When orthorhombic GeLu2O5 (Pnma, no. 62) (300 K) is calculated with r2SCAN, the frequency below which heat is carried in 100 nm grains (50%) is 75 cm-1 and the frequency below which heat is carried in 100 nm grains (90%) is 211 cm-1.
When rhombohedral Ba3IrO6Y (R-3c, no. 167) (300 K) is calculated with r2SCAN, the frequency below which heat is carried in 100 nm grains (50%) is 73 cm-1 and the frequency below which heat is carried in 100 nm grains (90%) is 190 cm-1.
We ran r2SCAN on monoclinic Na2O12Te4W (C2/c, no. 15) (300 K) and found that its frequency below which heat is carried in 100 nm grains (50%) is 43 cm-1 and its frequency below which heat is carried in 100 nm grains (90%) is 295 cm-1.
When orthorhombic GeMgNiO4 (Imma, no. 74) (300 K) is calculated with r2SCAN+U, the frequency below which heat is carried in 100 nm grains (50%) is 130 cm-1 and the frequency below which heat is carried in 100 nm grains (90%) is 300 cm-1.
When trigonal BiI3 (P-31m, no. 162) (300 K) is calculated with r2SCAN+rVV10, the frequency below which heat is carried in 100 nm grains (50%) is 23 cm-1 and the frequency below which heat is carried in 100 nm grains (90%) is 85 cm-1.
We ran r2SCAN+U on BiNiTaO6 (P42nm) (at 600 K) and found that its frequency below which heat is carried in 100 nm grains (50%) is 74 cm-1 and its frequency below which heat is carried in 100 nm grains (90%) is 257 cm-1.
We ran r2SCAN+rVV10 on monoclinic Cs2Gd6N2Te7 (C2/m, no. 12) (300 K) and found that its frequency below which heat is carried in 100 nm grains (50%) is 39 cm-1 and its frequency below which heat is carried in 100 nm grains (90%) is 292 cm-1.
We ran r2SCAN+rVV10 on Ca3Mg2Cu2Sb4 (P-3m1) (at 300 K) and found that its frequency below which heat is carried in 100 nm grains (50%) is 62 cm-1 and its frequency below which heat is carried in 100 nm grains (90%) is 115 cm-1.
We ran r2SCAN on orthorhombic Cu2O5Y2 (Pnma, no. 62) (600 K) and found that its frequency below which heat is carried in 100 nm grains (50%) is 60 cm-1 and its frequency below which heat is carried in 100 nm grains (90%) is 178 cm-1.
When tetragonal Mn2O3Pr2Se2 (I4/mmm, no. 139) (300 K) is calculated with r2SCAN, the frequency below which heat is carried in 100 nm grains (50%) is 161 cm-1 and the frequency below which heat is carried in 100 nm grains (90%) is 415 cm-1.
We ran r2SCAN on cubic Ba2O6SnTi (Fm-3m, no. 225) (600 K) and found that its frequency below which heat is carried in 100 nm grains (50%) is 93 cm-1 and its frequency below which heat is carried in 100 nm grains (90%) is 313 cm-1.
We ran r2SCAN+U on triclinic NiO3V (P-1, no. 2) (600 K) and found that its frequency below which heat is carried in 100 nm grains (50%) is 110 cm-1 and its frequency below which heat is carried in 100 nm grains (90%) is 282 cm-1.
We ran r2SCAN on cubic HfNiSi (F-43m, no. 216) (300 K) and found that its frequency below which heat is carried in 100 nm grains (50%) is 88 cm-1 and its frequency below which heat is carried in 100 nm grains (90%) is 138 cm-1.
We ran r2SCAN on orthorhombic MgS4Ta2 (Imm2, no. 44) (600 K) and found that its frequency below which heat is carried in 100 nm grains (50%) is 89 cm-1 and its frequency below which heat is carried in 100 nm grains (90%) is 131 cm-1.
We ran r2SCAN on La2GaSbO7 (Imma) (at 600 K) and found that its frequency below which heat is carried in 100 nm grains (50%) is 77 cm-1 and its frequency below which heat is carried in 100 nm grains (90%) is 310 cm-1.
When Ba2SrFe2O6 (I4/mmm) (at 600 K) is calculated with r2SCAN+U, the frequency below which heat is carried in 100 nm grains (50%) is 70 cm-1 and the frequency below which heat is carried in 100 nm grains (90%) is 336 cm-1.